Ir (Fm-3m), randomly distributed Si_Ir substitutional defects, c = 2.9/100 per lattice site
functional: GGA-PBEsol
typical distance from Si to the nearest Si: 4.51 Å
typical distance from Si to the nearest Ir: 2.62 Å
typical distance from Ir to the nearest Ir: 2.69 Å

Ta2Si as a non-crystalline solid, quenched from the melt
functional: GGA-PBEsol
remark: a learned potential made the glass
typical distance from Si to the nearest Si: 2.62 Å
typical distance from Si to the nearest Ta: 2.54 Å
typical distance from Ta to the nearest Ta: 2.76 Å

Pd2Si (P-62m), randomly distributed Pd vacancies, 12.2 defects per 100 lattice sites, i.e. 18% of the Pd sublattice
functional: GGA-PBEsol
remark: a cell changed shape, which a film might not allow
typical distance from Si to the nearest Si: 3.09 Å
typical distance from Si to the nearest Pd: 2.38 Å
typical distance from Pd to the nearest Pd: 2.76 Å

SiZr (Cmcm), randomly distributed Zr_Si substitutional defects, 6.2 defects per 100 lattice sites, i.e. 12% of the Si sublattice
functional: GGA-PBEsol
typical distance from Si to the nearest Si: 2.45 Å
typical distance from Si to the nearest Zr: 2.70 Å
typical distance from Zr to the nearest Zr: 3.00 Å

Ni2Si (Pnma), randomly distributed Si vacancies, 3.1 defects per 100 lattice sites, i.e. 9% of the Si sublattice
functional: GGA-PBEsol
typical distance from Si to the nearest Si: 3.08 Å
typical distance from Si to the nearest Ni: 2.28 Å
typical distance from Ni to the nearest Ni: 2.50 Å

Hf2Si (I4/mcm), randomly distributed Hf_Si substitutional defects, 6.2 defects per 100 lattice sites, i.e. 19% of the Si sublattice
functional: GGA-PBEsol
typical distance from Si to the nearest Si: 2.61 Å
typical distance from Si to the nearest Hf: 2.72 Å
typical distance from Hf to the nearest Hf: 2.89 Å

V3Si (Pm-3n), randomly placed Si atoms on V sites, 6.2 per 100 lattice sites, or 8% of the V sites
functional: GGA-PBEsol
typical distance from Si to the nearest Si: 2.67 Å
typical distance from Si to the nearest V: 2.54 Å
typical distance from V to the nearest V: 2.31 Å

NiSi (Pnma), randomly distributed Si vacancies, 12.0 defects per 100 lattice sites, i.e. 24% of the Si sublattice
functional: GGA-PBEsol
remark: the lattice partly rebuilt itself on relaxing; a cell changed shape, which a film might not allow
typical distance from Si to the nearest Si: 2.57 Å
typical distance from Si to the nearest Ni: 2.26 Å
typical distance from Ni to the nearest Ni: 2.49 Å

Pt2Si (I4/mmm), randomly placed Si atoms on Pt sites, 6.1 per 100 lattice sites, or 9% of the Pt sites
functional: GGA-PBEsol
remark: even the perfect host changes shape in PBEsol, so it may not keep this structure; many defects may have changed form on relaxing; a cell changed shape, which a film might not allow
typical distance from Si to the nearest Si: 2.57 Å
typical distance from Si to the nearest Pt: 2.43 Å
typical distance from Pt to the nearest Pt: 2.80 Å

Cu (Fm-3m), randomly distributed Si_Cu substitutional defects, c = 2.9/100 per lattice site
functional: GGA-PBEsol
typical distance from Si to the nearest Si: 3.94 Å
typical distance from Si to the nearest Cu: 2.49 Å
typical distance from Cu to the nearest Cu: 2.51 Å